Calculated properties

At the r2SCAN+rVV10 shifted to the HSE06 gap level, NaLi2BiBr6 [R3] shows an index of refraction at 589 nm for light polarized perpendicular to the c-axis of 2.13 and an index of refraction for c-polarized light (589 nm) of 2.10.
At the r2SCAN meta-GGA level, TaCoSi [P2₁/m] shows a PDOS(EF) of tantalum 5d orbitals per eV per atom of Ta of 0.43, a PDOS(EF) of cobalt 3d orbitals per eV per atom of Co of 0.45 and a PDOS(EF) of silicon 3p orbitals per eV per atom of Si of 0.054.